Sc2PdCu (P4/mmm, no. 123) by r²SCAN -> C11 152 GPa, C12 86.0 GPa, C13 85.0 GPa, C33 151 GPa, C44 45.5 GPa, C66 48.0 GPa
CaNi2(PO4)2 (R-3, no. 148) by r²SCAN+U -> C15 -1.8 GPa
LiZn(CO3)(OH) (Pmn21) by r²SCAN -> C11 78.9 GPa, C12 29.7 GPa, C13 35.5 GPa, C22 134 GPa, C23 56.0 GPa, C33 120 GPa
Pr5As2O10Cl (C2/m, no. 12) by r²SCAN -> C44 17.0 GPa, C55 41.9 GPa, C66 50.1 GPa, C15 11.6 GPa, C25 2.3 GPa, C35 13.8 GPa
Y6RuS4 (Cmcm, no. 63) by r²SCAN -> C55 42.7 GPa, C66 69.8 GPa
In9Ga2Bi (P4/mmm) by r²SCAN (remark: elastically unstable) -> C11 39.6 GPa, C12 49.9 GPa, C13 38.5 GPa, C33 47.4 GPa, C44 4.2 GPa, C66 3.8 GPa
Mg4CuZn (I422, no. 97) by r²SCAN -> C11 70.0 GPa, C12 63.8 GPa, C13 35.8 GPa, C33 96.7 GPa, C44 37.4 GPa, C66 39.6 GPa
MgZn2F6 (P42/mnm, no. 136) by r²SCAN -> C11 136 GPa, C12 102 GPa, C13 86.8 GPa, C33 203 GPa, C44 43.3 GPa, C66 90.0 GPa
Cs2Mg2W3O12 (P213, no. 198) by r²SCAN -> C11 88.4 GPa, C12 21.1 GPa, C44 28.5 GPa
Ba2Mg3Zn2 (C2/m, no. 12) by r²SCAN -> C44 23.3 GPa, C55 10.7 GPa, C66 16.2 GPa, C15 -2.4 GPa, C25 0.4 GPa, C35 -0.2 GPa
Bi5CoFe4O15 (P1) by r²SCAN+U -> C24 -23.6 GPa, C25 -13.2 GPa, C26 -19.2 GPa, C34 -7.3 GPa, C35 0.8 GPa, C36 7.8 GPa
K4UO5 (P-1, no. 2) by r²SCAN -> C24 -2.2 GPa, C25 -1.0 GPa, C26 -11.1 GPa, C34 4.3 GPa, C35 -1.6 GPa, C36 1.6 GPa
BaSc2(P2O7)2 (P-1, no. 2) by r²SCAN -> C45 -1.2 GPa, C46 1.7 GPa, C56 -3.3 GPa
Mg2Pd2Si (C2/c, no. 15) by r²SCAN -> C11 170 GPa, C12 72.8 GPa, C13 72.7 GPa, C22 118 GPa, C23 76.6 GPa, C33 96.1 GPa
Au3Sn2Bi2 (C2/m) by r²SCAN+rVV10 -> C11 122 GPa, C12 59.9 GPa, C13 58.9 GPa, C22 95.6 GPa, C23 56.1 GPa, C33 85.7 GPa
PaO(AsO4) (C2/c, no. 15) by r²SCAN -> C46 2.9 GPa